{"formula": "P on the Si site at the coincidence interface between tetragonal MoSi2(110) and Ta-terminated TaN(0001) in the WC structure", "case": "1 solute per 0.71 nm², 4:9 surface unit cell match, twist angle 0.1°, TaN strain 2.8% and 2.5%", "xc": "RPBE", "remark": "not checked against measurements; an idealized interface, with no sites tried inside the TaN", "segregation energy from a substitutional site in bulk MoSi2 (negative if bound) (most stable site) [eV]": -0.41}
{"formula": "Cl substituting for Mo at the coincidence interface of tetragonal MoSi2(110) with TiN(001)", "case": "1 solute per 1.06 nm², 6:12 surface unit cell match, twist angle 1.7°, TiN strain 2.7% and -3.8%", "xc": "r²SCAN", "remark": "not checked against measurements; an idealized interface, with no sites tried inside the TiN; the solute relaxes over 1 Å off that site", "segregation energy from a substitutional site in bulk MoSi2 (negative if bound) (most stable site) [eV]": -4.69}
{"formula": "Al atom replacing Mo at the coincident-lattice interface between tetragonal MoSi2(110) and the (0001) face of Ti", "case": "Γ = 1/0.71 atoms/nm², 4:9 interface supercell, twisted by 0.1°, Ti lattice strained 2.8% and 2.5%", "xc": "r²SCAN", "remark": "not checked against measurements; an idealized interface, with no sites tried inside the Ti", "segregation energy from a substitutional site in bulk MoSi2 (negative if bound) (most stable site) [eV]": -2.53}
{"formula": "Cu replacing Mo at the (114)[1-10] STGB in C11b MoSi2", "case": "Mo substitutional site, 2.1 Å off the boundary plane, 1 solute/0.81 nm²", "xc": "r²SCAN", "remark": "not checked against measurements", "segregation energy from a substitutional site in bulk MoSi2 (negative if bound) [eV]": -1.38}